When IO2F (Cc) is calculated with GW (G₀W₀@r²SCAN), the theoretical band gap is 4.03 eV. We ran r2SCAN on cubic HfNbCr4 (#216) (+1.5% biaxial strain in the (110) plane) and found that its theoretical band gap is 0.00 eV. We ran SCAN on orthorhombic Mo2IrRh (#65) and found that its theoretical band gap is 0.00 eV. When tetragonal CdSn4Se5 (#87) is calculated with vdW-DF3-opt1, the theoretical band gap is 0.00 eV. When monoclinic AuGeTaO5 (#15) is calculated with PBEsol, the theoretical band gap is 1.55 eV. We ran LAK on hexagonal MnFe (#187) and found that its theoretical band gap is 0.00 eV. We ran rev-vdW-DF2 on orthorhombic TaTiCo4Al4 (#65) and found that its theoretical band gap is 0.00 eV. When tetragonal RuO4 (#121) is calculated with MN12-SX, the theoretical band gap is 4.03 eV. When tetragonal ZrGeO4 (#119) is calculated with SCAN0, the theoretical band gap is 5.80 eV. We ran HSE06 on orthorhombic CaCo2SiP (#42) and found that its theoretical band gap is 0.00 eV. We ran PBEsol on Mg4Zn4S5Se3 (P3m1) and found that its theoretical band gap is 1.62 eV. We ran HSEsol on tetragonal Ti2NiAl8 (#123) and found that its theoretical band gap is 0.00 eV. When orthorhombic Ta2HfAl9 (#69) is calculated with PBEsol, the theoretical band gap is 0.00 eV. We ran DD-PBE0 on orthorhombic Zn7Se6Te (#44) and found that its theoretical band gap is 1.64 eV. When monoclinic Zn2Si2PAs3 (#5) is calculated with DD-RSH-CAM, the theoretical band gap is 1.82 eV. We ran r2SCAN on monoclinic PbSi3O8 (#10) and found that its theoretical band gap is 1.76 eV.